First-principles data

| formula | space group | case | functional | remark | ⁶⁹Ga quadrupolar coupling constant CQ [MHz] | ηQ | N↑ − N↓ in the atom's Voronoi cell [electrons] | site-projected net spin of s character (PAW sphere) [electrons] | p-orbital spin population in the atom's PAW sphere [electrons] | d-orbital spin population in the atom's PAW sphere [electrons] |
|---|---|---|---|---|---|---|---|---|---|---|
| wurtzite GaN | P63mc | O on N's site next to a vacancy of Ga, charge 0, spin 1, about Cs symmetry, nucleus: Ga with 4 N at 1.92 to 1.95 Å, 1.92 Å from the atom with the most spin, mean of 2 alike, the lower in isotropic coupling's size of 2 such | HSE06 hybrid DFT | the ground state is unsure | 10.9 | 0.38 | -0.005 | -0.006 | -0.011 | 0.009 |